Compound & Space group & Method & Remark & Excess enthalpy over a mechanical mixture of Cmmm TiTaO$_4$ and Cmmm TiNbO$_4$ [meV per atom] \\
\hline
NbTaTi$_2$O$_8$ & Immm & PBE & doubtful: it includes the strain energy of another functional's geometry & -2.957 \\